First-principles data

crystal  symmetry  case  method  remark  result
WRb2Cs2SeO6  P3, trigonal  -  LDA  doubtful  directional harmonic mean hole mass ⟨1/mh*⟩⁻¹ 1.017 m₀
AlInCdO4(11-20)  R3m, rhombohedral  6.7 Å thick  WC  doubtful: it includes the strain energy of another functional's geometry  surface energy σ 1.04 J m-2
CoLiF4  P2_1/c, monoclinic  neutral F vacancy (V(F)) (3-fold site), calculated in a cell of 36 atoms  PBE  not the ground state  calculated largest energy gap near the Fermi level 0.202 eV
ScBi2SbSe2Te4  -  neutral Te vacancy (V(Te)) (next to 3 Bi, 2 Sb and 1 Sc) in a sheet, calculated in a cell of 20 atoms  PBE  doubtful  total magnetization of the cell 0.220 μB; maximum local spin moment 0.042 μB
Ru  -  (0001) film, about 11 Å thick  LDA (VWN)  -  mean density of states in a window of roughly ±0.2 eV centred on EF 1.187 states/eV per atom
Ge2As2Te5  P-3m1  Sb substituting for Te (next to 6 Ge), 1 in 20  rev-vdW-DF2  -  lattice constant a 4.126 angstrom; doped-site bond distance d_avg, averaged over the 6 nearest neighbours 2.893 angstrom; per-atom volume change ΔV/V0 -1.442 %
IrLaSi3  I4mm, tetragonal  Ag-for-Ir substitution (Ag(Ir)), 1 out of 5  r2SCAN+SOC  -  mean density of states in a window of roughly ±0.4 eV centred on EF 0.303 states/eV per atom
Fe3Co2  Fmmm  (010) surface, 7.9 Å film  PBEsol  -  ⟨dNN⟩ 2.386 angstrom; extent of the slab's atomic coordinates along the surface normal 6.073 angstrom; minimum nearest-neighbour distance 2.342 angstrom